Calculations on a neutral C vacancy (next to 3 Nb and 3 Zr) in Zr3NbC4 in R-3m (32-atom cell, from the pure elements) with DFT-PBE yield a defect formation enthalpy ΔHf of 0.96 eV.

With PET-OMat-S (machine-learned potential), we obtain for a neutral vacancy on the silicon sublattice (VSi) (next to 2 C) in Si₅C₄Ge in Cm (30-atom cell, μi = μi(pure element)) a defect formation enthalpy ΔHf of 0.96 eV.

Calculations on a neutral As-on-Sb antisite (site 2 of 5) in InGa6As2Sb5 in R3m (42-atom cell, from the pure elements) with DFT (r2SCAN) yield a defect formation enthalpy ΔHf of -0.31 eV.

Calculations on a neutral H interstitial in HfWCN in P3m1 (36-atom cell, from the pure elements) with DFT-PBE yield a defect formation enthalpy ΔHf of -0.26 eV.

Calculations on a neutral S vacancy (next to 4 W and 2 Zr) in ZrWS2 in Pmm2 (32-atom cell, from the pure elements) with PET-OMat-S (machine-learned potential) yield a defect formation enthalpy ΔHf of 1.78 eV.

Calculations on a neutral silicon-on-titanium antisite defect (SiTi) in C49-titanium disilicide (in the silicon-rich limit, using a cell of 30 atoms) with PET-OMAD-S (machine-learned potential) yield a defect formation enthalpy ΔHf of 2.14 eV.

Calculations on a neutral vacancy on the phosphorus sublattice (VP) in Al₃PAs₂ in Cc (36-atom cell, μi = μi(pure element)) with MACE-MPA-0 (machine-learned potential) yield a defect formation enthalpy ΔHf of 3.62 eV.

With DFT (LDA), we obtain for a neutral vacancy on the silver sublattice (VAg) in Y-Au-Ag compound YAu₄Ag in F4̄3m (24-atom cell, μi = μi(pure element)) (remark: doubtful: it includes the strain energy of another functional's geometry) a defect formation enthalpy ΔHf of 1.34 eV.

Calculations on a neutral antimony-on-bismuth antisite defect (SbBi) (site 1 of 3) in a sheet of Bi₃SbTe₆ (20-atom cell, μi = μi(pure element)) with DFT (LDA) (remark: doubtful: it includes the strain energy of another functional's geometry) yield a defect formation enthalpy ΔHf of 0.26 eV.

Calculations on a neutral selenium-on-palladium antisite defect (SePd) in orthorhombic palladium diselenide in Pbca (in the selenium-rich limit, using a cell of 24 atoms) with MACE-MPA-0 (machine-learned potential) (remark: doubtful: it includes the strain energy of another functional's geometry) yield a defect formation enthalpy ΔHf of 1.05 eV.

With PBE+D3(BJ), we obtain for a neutral P vacancy in AlBNP in P-6m2 (48-atom cell, from the pure elements) a defect formation enthalpy ΔHf of 5.72 eV.

With DFT (LDA), we obtain for a neutral Bi vacancy in GeBiTe2 in R-3m (28-atom cell, from the pure elements) (remark: doubtful: it includes the strain energy of another functional's geometry) a defect formation enthalpy ΔHf of -0.52 eV.